Simulation summary

r2SCAN run on zinc-blende GaP (space group F-43m), Cr on Ga's site finished: local moment on the Cr atom (charge -1, in its PAW sphere) = 3.11 μB, local moment on the Cr atom (charge -2, in its PAW sphere) = 3.36 μB
r2SCAN+rVV10 run on triclinic Ge₄Se₃S (space group P-1), chromium interstitial (Crᵢ), an ordered alloy (remark: a lower state may be missing) finished: local moment on the Cr atom (charge +1, in its PAW sphere) = 3.21 μB, local moment on the Cr atom (charge 0, in its PAW sphere) = 3.10 μB
r2SCAN run on orthorhombic Si₂ON₂ (space group Cmc2₁), chromium substitutional on silicon (Cr_Si) finished: local moment on the Cr atom (charge -4, in its PAW sphere) = 3.08 μB
r2SCAN run on tetragonal PbTiO₃, chromium interstitial (Crᵢ) (remark: a lower state may be missing) finished: local moment on the Cr atom (charge +4, in its PAW sphere) = 1.79 μB, local moment on the Cr atom (charge +3, in its PAW sphere) = 2.56 μB, local moment on the Cr atom (charge +2, in its PAW sphere) = 2.99 μB
r2SCAN run on CuAu-ordered GaAlAs2 (space group P-4m2), Cr on Al's site, an ordered alloy finished: local moment on the Cr atom (charge -1, in its PAW sphere) = 3.27 μB, local moment on the Cr atom (charge -2, in its PAW sphere) = 3.51 μB
r2SCAN run on monoclinic ScAl₇N₈ (space group Cm), chromium interstitial (Crᵢ), an ordered alloy (remark: a lower state may be missing) finished: local moment on the Cr atom (charge +4, in its PAW sphere) = 1.78 μB, local moment on the Cr atom (charge +3, in its PAW sphere) = 2.43 μB, local moment on the Cr atom (charge +2, in its PAW sphere) = 1.61 μB, local moment on the Cr atom (charge +1, in its PAW sphere) = 0.82 μB, local moment on the Cr atom (charge -1, in its PAW sphere) = 2.26 μB
r2SCAN run on MgO (space group Fm-3m), interstitial Cr (remark: a lower state may be missing) finished: local moment on the Cr atom (charge +1, in its PAW sphere) = 3.56 μB, local moment on the Cr atom (charge 0, in its PAW sphere) = 3.00 μB
r2SCAN run on monoclinic GaAl₇N₈ (space group Cm), chromium substitutional on aluminum (Cr_Al), an ordered alloy, on the 4b site with 4 N neighbours at a mean 1.89 Å finished: local moment on the Cr atom (charge +2, in its PAW sphere) = 1.04 μB, local moment on the Cr atom (charge +1, in its PAW sphere) = 1.84 μB, local moment on the Cr atom (charge 0, in its PAW sphere) = 2.52 μB, local moment on the Cr atom (charge -1, in its PAW sphere) = 3.11 μB, local moment on the Cr atom (charge -2, in its PAW sphere) = 3.51 μB
r2SCAN run on monoclinic ZrO2 (space group P21/c), Cr on Zr's site finished: local moment on the Cr atom (charge 0, in its PAW sphere) = 1.93 μB, local moment on the Cr atom (charge -1, in its PAW sphere) = 2.65 μB, local moment on the Cr atom (charge -2, in its PAW sphere) = 3.30 μB